Calculated properties

| Crystal | Space group | Case | Theory | Remark | Result |
|---|---|---|---|---|---|
| monoclinic Sn2Ge2SeTe3 | #8 | (010)-oriented surface, thickness t = 10.8 Å | PET-OMat-S (machine-learned potential) | - | surface energy σ 0.29 J m-2 |
| WSiC2 | P63mc | neutral C vacancy (next to 1 Si and 3 W), 32-atom cell, from the pure elements | MACE-MPA-0 (machine-learned potential) | - | formation energy 0.24 eV |
| AuCu3-type YIn3 | #221 | (111)-oriented surface, thickness t = 5.4 Å | r2SCAN | doubtful | density of electronic states g(E) within roughly 0.2 eV on either side of the Fermi level 0.649 states/eV per atom |
| trigonal NaCu4S4 | #164 | - | PBE | - | average volume per atom 17.3 Å³/atom |
| HfSnSSe3 | P3m1 | neutral S-on-Hf antisite, 24-atom cell, from the pure elements | PBE+D3(BJ) | - | formation energy 5.24 eV |
| trigonal Si2GeSn | #156 | neutral silicon-on-tin antisite (SiSn), relative to the pure elements, supercell of 36 atoms | optB88-vdW | doubtful: it includes the strain energy of another functional's geometry | formation energy -0.62 eV |
| chalcostibite copper antimony disulphide | #62 | (100)-oriented surface, thickness t = 15.0 Å | LDA+U | doubtful: it includes the strain energy of another functional's geometry | surface energy σ 0.58 J m-2 |
| rhombohedral MoSiC2 | #160 | bismuth atom occupying a silicon lattice site (BiSi), sublattice concentration 1/7 | PBE | doubtful: the average over energy may be far from the value at the Fermi level itself, and can even change the other way | density of electronic states g(E) within roughly 0.4 eV on either side of the Fermi level 0.491 states/eV per atom |